Calculated properties

[BLYP] Ti2RuNiP2 in I-42d, #122: electron band mass = 1.20 m0
[DFT-HSE06] Fe14AlGa in Cmmm, #65: electronic density of states near the Fermi level (within about 0.4 eV) = 0.412 states/eV per atom, spin polarisation near the Fermi level = -48.31 %, largest local spin magnetic moment μ_spin = 3.077 μ_B
[MACE-MPA-0 (machine-learned potential)] Sr4ZnCdPb4O2S12 in P-4, #81: Hill-averaged shear modulus GH = 14.95 GPa, E_Hill = 39.23 GPa, single-crystal elastic constant C11 = 51.90 GPa, single-crystal elastic constant C12 = 26.41 GPa, single-crystal elastic constant C13 = 22.97 GPa, single-crystal elastic constant C33 = 66.04 GPa
[SevenNet-0 (machine-learned potential)] FePdAl2 in P4/mmm: single-crystal elastic constant C44 = 79.57 GPa, Poisson's ratio (Voigt–Reuss–Hill average) = 0.333, longitudinal acoustic velocity (polycrystalline average) = 5.828 km/s, polycrystalline shear wave velocity = 2.918 km/s, elastic Debye temperature θD = 414.8 K
[DFT-r2SCAN] NiCuAl2 in P4/mmm, +1% biaxial strain in the (001) plane: a = 2.931 Å, lattice constant c = 5.751 Å, crystal density = 5.921 g/cm3, mean nearest-neighbour distance = 2.505 Å, shortest Al nearest-neighbour distance = 2.487 Å, first-shell Al bond distance (max.) = 3.002 Å
[DFT-r2SCAN] ZrSi2O6 in C222, #21, at p = 5 GPa: electron band mass = 0.58 m0
[PET-OMat-S (machine-learned potential)] Fe7Pt2Ni5 in P4/mmm: Hill-averaged shear modulus GH = 91.31 GPa, E_Hill = 230.0 GPa, single-crystal elastic constant C11 = 322.0 GPa, single-crystal elastic constant C12 = 27.39 GPa, single-crystal elastic constant C13 = 120.1 GPa, single-crystal elastic constant C33 = 259.2 GPa
[DFT-r2SCAN] HfVSi in P-62m: total magnetic moment per atom = 0.4 μB/atom
[DFT-HSE06] zinc-blende BeSe in F-43m, #216: theoretical min. direct gap = 5.478 eV, hole eff. mass (directional harmonic avg.) = 0.351 m0; vs expt.: smallest direct gap = 5.5 eV (zincblende, direct gap at zone centre)
[DFT-r2SCAN] Sc3InO in Pm-3m, #221: atomic volume = 18 Å3/atom
[DFT-HSE06] CoNi3Si4 in R3, +1% biaxial strain in the (11-20) plane: theoretical bandgap = 0.0 eV
[DFT-r2SCAN] BaZrSnO5 in C2/c, #15: theoretical min. direct gap = 3.099 eV
[DFT-HSE06] Al2SnGeO7 in Cm: formation enthalpy = -2.3 eV/atom
[MVS] Zr2PtS4Se2 in Cm, #8 (remark: doubtful): electron band mass = 0.70 m0
[PET-OMat-S (machine-learned potential)] Ti2Co3Rh3 in R-3m, #166: Hill-averaged shear modulus GH = 105.3 GPa, E_Hill = 268.5 GPa, single-crystal elastic constant C11 = 370.5 GPa, single-crystal elastic constant C12 = 129.5 GPa, single-crystal elastic constant C13 = 99.46 GPa, single-crystal elastic constant C33 = 392.5 GPa
[rSCAN] CH2As4 in P1, #1: theoretical min. direct gap = 1.402 eV
[PBE0] beta-BaCu2S2: theoretical min. direct gap = 1.627 eV; vs expt.: BaCu2S2 (α, Pnma): band gap = 2.3 eV
[DFT-PBEsol] β-CuCNS in R3m, #160, uniaxial [11-20] strain of +0.8% (remark: doubtful): electron band mass = 1.39 m0
[GW (G0W0 from HSE06)] CdZrSi2O7 in C2, #5: theoretical bandgap = 6.4 eV
[DFT-PBEsol] Cr4AgZnTe8 in F-43m: electronic density of states near the Fermi level (within about 0.4 eV) = 0.293 states/eV per atom, spin polarisation near the Fermi level = 43.68 %, Hill-averaged shear modulus GH = 18.19 GPa, E_Hill = 49.66 GPa, single-crystal elastic constant C11 = 84.81 GPa, single-crystal elastic constant C12 = 49.73 GPa
[PET-MAD-S 1.6 (machine-learned potential)] AlB2N2Sb in P3m1, #156: atomic volume = 11 Å3/atom
[DFT-r2SCAN] PbZn2O3 in Immm, at 2.5 GPa: electron band mass = 0.86 m0
[evGW@r2SCAN] Ba2SrZr2PbO9 in P-3m1, #164: theoretical min. direct gap = 5.338 eV
[DFT-PBEsol] MnPt3Ni4 in P4/mmm, #123, +1% biaxial strain parallel to (001), zero out-of-plane strain (remark: not the ground state): E_strained − E_unstrained = 3.556 meV/atom, average in-plane stress (σxx + σyy)/2 (tensile > 0) = 4.769 GPa